Simulation summary

orthorhombic LaHf₂CoIr (Cmcm, orthorhombic) by PBEsol => bulk modulus 127 GPa